With RPBE, we obtain for C at the asymmetric 31° grain boundary (-5 -3 4)/(-3 2 1) in θ-CuAl2 (energetically lowest configuration sampled, 1.81 solute atoms per square nanometre) (remark: not checked against measurements) a segregation energy from its most stable site in bulk CuAl2 (negative if bound) (mean per solute atom) of -0.69 eV.